Simulation summary

When tetragonal Ca-Pd-Sn compound CaPdSn (P4/nmm, No. 129) is calculated with DFT (LDA), the formation energy is -0.78 eV per atom.